According to r²SCAN, rhombohedral Zr3Ni4 [No. 148] has a N_4d(E_F) of Zr in states/(eV·Zr atom) of 0.62 and a N_3d(E_F) of Ni in states/(eV·Ni atom) of 0.29.
At the r²SCAN level, Sc6CrRu5 [Cmmm] shows a N_3d(E_F) of Sc in states/(eV·Sc atom) of 0.44, a N_3d(E_F) of Cr in states/(eV·Cr atom) of 0.20 and a N_4d(E_F) of Ru in states/(eV·Ru atom) of 0.31.
At the r²SCAN level, orthorhombic MnAu2 [No. 63] shows a N_3d(E_F) of Mn in states/(eV·Mn atom) of 0.24 and a N_5d(E_F) of Au in states/(eV·Au atom) of 0.067.
According to r²SCAN, monoclinic Zr2RhAs [No. 11] has a N_4d(E_F) of Zr in states/(eV·Zr atom) of 0.99, a N_4d(E_F) of Rh in states/(eV·Rh atom) of 0.31, a N_4s(E_F) of As in states/(eV·As atom) of 0.016 and a N_4p(E_F) of As in states/(eV·As atom) of 0.15.
According to r²SCAN, TiCrRhGa [F-43m] has a N_3d(E_F) of Ti in states/(eV·Ti atom) of 1.01, a N_3d(E_F) of Cr in states/(eV·Cr atom) of 0.92, a N_4d(E_F) of Rh in states/(eV·Rh atom) of 0.55, a N_4s(E_F) of Ga in states/(eV·Ga atom) of 0.045 and a N_4p(E_F) of Ga in states/(eV·Ga atom) of 0.32.
At the r²SCAN level, rhombohedral Y8AsP3Se4 [No. 166] shows a N_4d(E_F) of Y in states/(eV·Y atom) of 0.60, a N_4s(E_F) of As in states/(eV·As atom) of 0.003, a N_4p(E_F) of As in states/(eV·As atom) of 0.082, a N_3p(E_F) of P in states/(eV·P atom) of 0.067 and a N_4p(E_F) of Se in states/(eV·Se atom) of 0.082.
According to r²SCAN, tetragonal Y5CuIn4 [No. 123] has a N_4d(E_F) of Y in states/(eV·Y atom) of 0.82, a N_3d(E_F) of Cu in states/(eV·Cu atom) of 0.15, a N_5s(E_F) of In in states/(eV·In atom) of 0.042 and a N_5p(E_F) of In in states/(eV·In atom) of 0.25.
According to r²SCAN+rVV10, Ba2SbTe5 [I4mm] has a N_5d(E_F) of Ba in states/(eV·Ba atom) of 0.055, a N_5s(E_F) of Sb in states/(eV·Sb atom) of 0.086, a N_5p(E_F) of Sb in states/(eV·Sb atom) of 0.29, a N_5s(E_F) of Te in states/(eV·Te atom) of 0.020 and a N_5p(E_F) of Te in states/(eV·Te atom) of 0.27.
At the r²SCAN level, cubic Dy6Zn23 [No. 225] shows a N_5d(E_F) of Dy in states/(eV·Dy atom) of 0.77 and a N_3d(E_F) of Zn in states/(eV·Zn atom) of 0.008.
At the r²SCAN level, monoclinic Ni2RhCu [No. 8] shows a N_3d(E_F) of Ni in states/(eV·Ni atom) of 0.78, a N_4d(E_F) of Rh in states/(eV·Rh atom) of 0.94 and a N_3d(E_F) of Cu in states/(eV·Cu atom) of 0.18.
According to r²SCAN, trigonal LaYPt2Si2 [No. 164] has a N_5d(E_F) of La in states/(eV·La atom) of 0.79, a N_4f(E_F) of La in states/(eV·La atom) of 0.097, a N_4d(E_F) of Y in states/(eV·Y atom) of 0.60, a N_5d(E_F) of Pt in states/(eV·Pt atom) of 0.40 and a N_3p(E_F) of Si in states/(eV·Si atom) of 0.76.
According to r²SCAN, Hf2FeCoPt2Al2 [P-4m2] has a N_5d(E_F) of Hf in states/(eV·Hf atom) of 0.34, a N_3d(E_F) of Fe in states/(eV·Fe atom) of 0.58, a N_3d(E_F) of Co in states/(eV·Co atom) of 0.14, a N_5d(E_F) of Pt in states/(eV·Pt atom) of 0.18 and a N_3p(E_F) of Al in states/(eV·Al atom) of 0.17.